First-principles data

Crystal & Symmetry & Method & Result \\
\hline
FeMn₂LiTe₄ & I4̄2m, #121 & HSE06 & computed minimum direct band gap 1.47 eV \\
Nb₄Ta₁₉MnS₁₆ & Pm, #6 & LDA & total magnetic moment per atom 0.00 Bohr magnetons per atom \\